{"compound": "baddeleyite-type HfO2", "system": "Br_O, oxygen site having 3 hafnium neighbours, mean distance 2.08 Å, excess of spin-up over spin-down worth 1 μB at charge +4 and 0 μB at charge +3", "method": "HISS", "remark": "it has rearranged away from the named sites; one charge is never the lowest (negative U)", "mass-weighted lattice relaxation ΔQ between the +4 and +3 charge states [amu^½ Å]": 3.89, "ΔR_max between charge states +4 and +3 [angstrom]": 0.20}
{"compound": "beta-Si3N4", "space_group": "P63/m", "system": "C on N's site, on the N site with 3 Si neighbours at a mean 1.74 Å, net spin 1 μB at charge 0 and 0 μB at charge -1, in a metastable form at charge 0", "method": "r2SCAN meta-GGA", "mass-weighted lattice relaxation ΔQ between the 0 and -1 charge states [amu^½ Å]": 0.89, "ΔR_max between charge states 0 and -1 [angstrom]": 0.07}